Computed values

AM05 gives GaAuNi2 in Fm-3m a lowest ω_opt(Γ) (< 0 if imaginary) of 153.1 cm^-1. hybrid DFT (HSE06) gives Ga2Zn2O5 in R3m (+1.5% isotropic strain within the (10-10) plane) a lowest ω_opt(Γ) (< 0 if imaginary) of 65.57 cm^-1. DFT (r2SCAN) predicts that hexagonal FeInO3 (external pressure of 6 GPa) (remark: not the ground state) has a lowest ω_opt(Γ) (< 0 if imaginary) of 79.70 cm^-1. DFT (r2SCAN) predicts that ordered Sn0.25Si0.75 in P-3m1 (external pressure of 4.5 GPa) has a lowest ω_opt(Γ) (< 0 if imaginary) of 48.42 cm^-1, an average κ_L at 300 K of 50.13 W/m·K, an in-plane (⊥ c) lattice thermal conductivity at 300 K of 58.61 W/m·K, a c-axis lattice thermal conductivity at 300 K of 33.16 W/m·K and an average κ_L at 300 K (isotopically pure) of 55.99 W/m·K. PET-MAD-S 1.6 (machine-learned potential) predicts that BaMgOPo in P63mc (+3% biaxial strain in the (0001) plane, other dimensions held) has a lowest ω_opt(Γ) (< 0 if imaginary) of 36.56 cm^-1. DFT (r2SCAN) predicts that HfTiZnGa in I-4m2 has a lowest ω_opt(Γ) (< 0 if imaginary) of 155.2 cm^-1. DFT (PBEsol) gives ordered Cd0.2Hg0.8Se in I-4 a lowest ω_opt(Γ) (< 0 if imaginary) of 24.30 cm^-1, an average κ_L at 300 K of 0.939 W/m·K, an in-plane (⊥ c) lattice thermal conductivity at 300 K of 0.965 W/m·K, a c-axis lattice thermal conductivity at 300 K of 0.886 W/m·K and an average κ_L at 300 K (isotopically pure) of 0.941 W/m·K. DFT (PBEsol) predicts that SnPdF6 in R-3 (-0.75% isotropic strain within the (0001) plane) has a lowest ω_opt(Γ) (< 0 if imaginary) of 57.34 cm^-1. DFT (r2SCAN) gives MnZr2Ta in Immm (cell parameters taken from TaNb2Mn) a lowest ω_opt(Γ) (< 0 if imaginary) of 109.4 cm^-1. DFT (LDA) gives ordered Sn1.5Si1.5Pb in Amm2 a lowest ω_opt(Γ) (< 0 if imaginary) of 27.39 cm^-1. SG4 gives K6O2S in P-31m a lowest ω_opt(Γ) (< 0 if imaginary) of 41.98 cm^-1. PET-MAD-S 1.6 (machine-learned potential) gives Ga2At3 in I41/amd (ε_biax = +1.5% in the (110) plane, all other strains zero) a lowest ω_opt(Γ) (< 0 if imaginary) of -44.62 cm^-1.